DFT results

r2SCAN+rVV10 run on NiCu (P63/mmc), neutral Cu-on-Ni antisite, 36-atom cell (remark: doubtful) finished: density of states within about 0.4 eV of the Fermi level = 0.938 states/eV per atom, net spin moment of the cell = 4.973 μB
PBEsol+SOC run on EuHBr (P4/nmm, no. 129) finished: largest spin moment on one atom = 6.605 μB, largest orbital moment on one atom, in size = 0.107 μB
MS-PBEl run on RbNa2SbO4 (I-42m, no. 121), (100) slab, film thickness 8.9 Å finished: calculated smallest direct gap = 3.036 eV
SevenNet-0 (machine-learned potential) run on BaSrMg5Ag5 (Pmmm, no. 47) finished: transverse speed of sound in a polycrystal = 1.905 km/s, elastic Debye temperature = 218.8 K
MACE-MPA-0 (machine-learned potential) run on Ba5Ca (Amm2, no. 38), (110) slab, film thickness 9.1 Å (remark: doubtful: the cells may differ in a second way, such as a distortion that only some of them made, so their differences needn't come from the stated change) finished: surface energy = 0.27 J/m²
HSE06 hybrid DFT run on V8Ni (I4/mmm), (100) surface, 8.7 Å film (remark: doubtful: the cells may be in different spin or electronic states, so their differences needn't come from the stated change) finished: density of states within about 0.2 eV of the Fermi level = 0.832 states/eV per atom
HSE06 hybrid DFT run on Hf3AlCN (P-3m1, no. 164), neutral Hf vacancy (next to 6 N), 48-atom host supercell finished: density of states within about 0.4 eV of the Fermi level = 0.269 states/eV per atom
HSEsol run on YRh4Ga2Al (R-3m, no. 166) finished: density of states within about 0.4 eV of the Fermi level = 0.204 states/eV per atom
r2SCAN+rVV10 run on scheelite-type ScVO4 (I41/a), Se substituting for V, 1 in 8 finished: net spin moment of the cell = 1 μB, largest spin moment on one atom = 0.743 μB
r2SCAN+rVV10 run on CoNiCu3Al5 (P4mm, no. 99), neutral Cu vacancy (site 1 of 3), 40-atom host supercell finished: density of states within about 0.4 eV of the Fermi level = 0.217 states/eV per atom, spin polarisation near the Fermi level = 8.94 %, net spin moment of the cell = 2.406 μB, largest spin moment on one atom = 0.832 μB
r2SCAN+rVV10 run on CaAg2TeSe4 (Imma, no. 74), (110) slab, film thickness 14.1 Å finished: density of states within about 0.2 eV of the Fermi level = 0.150 states/eV per atom
DFT (PBEsol) run on Rb2TiF5 (Immm), (010) surface, 12.6 Å film finished: work function = 2.97 eV
r2SCAN meta-GGA run on ordered Bi2Se0.5Te2.5 (Imm2, no. 44) finished: formation energy = -0.07 eV per atom
r2SCAN meta-GGA run on Hf3Si2, (101) slab, thickness of about 8 Å, with substitution of the outermost Hf by Zr finished: density of states within about 0.2 eV of the Fermi level = 0.749 states/eV per atom
vdW-DF-cx run on InAlNSb (P3m1, no. 156), (11-20) slab, film thickness 5.8 Å finished: surface energy = 0.56 J/m²
r2SCAN meta-GGA run on ordered Zr3In0.5Al0.5 (Pm-3, no. 200), neutral Al-on-In antisite defect, 32-atom host supercell finished: density of states within about 0.4 eV of the Fermi level = 1.078 states/eV per atom
r2SCAN+rVV10 run on BaNiGe2 (R-3m), (11-20) surface, 4.1 Å film finished: density of states within about 0.2 eV of the Fermi level = 0.800 states/eV per atom
DFT-LDA run on Cd5ZnSe4Te2 (Cm, no. 8), neutral Se vacancy (site 3 of 4), 36-atom supercell, elemental reference states (remark: doubtful: it includes the strain energy of another functional's geometry) finished: formation energy = 3.27 eV
HSE03 run on InBi3Te4 (I4/mmm, no. 139), (100) slab, film thickness 16.0 Å finished: calculated band gap = 0.00 eV
HSE06 hybrid DFT run on Ca2ZnNAs (P4/mmm), Si substituting for As, 1 in 6 finished: substitution energy = 2.36 eV
HISS run on Mg2GeO4 (Pbam, no. 55), (010) slab, film thickness 18.0 Å (remark: doubtful: it includes the strain energy of another functional's geometry) finished: surface energy = 1.42 J/m²
r2SCAN meta-GGA run on CaNi4Si2 (P42/mnm), (001) surface, 5.4 Å film finished: density of states within about 0.2 eV of the Fermi level = 0.474 states/eV per atom
r2SCAN+SOC run on TlInF3 (I4/mmm, no. 139) finished: volume = 18.6 Å³ per atom
HISS run on LaMnSbO6 (P312), (11-20) surface, 7.7 Å film finished: magnetic moment = 0.33 μB per atom
DFT (PBEsol) run on Mn2Fe2Co3 (Imm2, no. 44) (remark: doubtful) finished: magnetic moment = 0.52 μB per atom
DFT (PBEsol) run on Au6GeBi2 (P-3m1, no. 164) finished: lattice constant a = 5.848 Å, lattice constant c = 6.132 Å, density = 15.29 g/cm³, mean distance to the nearest neighbour = 2.743 Å, shortest distance between two atoms = 2.634 Å
r2SCAN+D3(BJ) run on Mg2Zn4S5N (Pc, no. 7), distant dopant pair finished: interaction energy of the pair (negative for attraction) = -0.257 eV
HSE06+D3(BJ) run on ordered W0.5Mo0.5SSe (P3m1, no. 156), Sb dopant on a Se site (next to 3 Mo), on 1 of 8 sublattice sites (remark: doubtful) finished: net spin moment of the cell = 0.500 μB, largest spin moment on one atom = 0.109 μB
HLE17 run on Pt2Au, (0001) slab, slab thickness ca. 14 Å, Miller indices {111} in the underlying cubic lattice, Ir substitution at the outermost Pt positions finished: density of states within about 0.2 eV of the Fermi level = 1.614 states/eV per atom
DFT (PBEsol) run on AgIn2Se3I (P1) finished: volume = 30.1 Å³ per atom
HSE06 hybrid DFT run on Fe6Co5Ni (P-3m1, no. 164), (10-10) slab, film thickness 10.3 Å finished: calculated band gap = 0.00 eV
HSEsol run on TiTe (Pnma, no. 62), Cl dopant on a Te site, on 1 of 16 sublattice sites finished: density of states within about 0.4 eV of the Fermi level = 0.424 states/eV per atom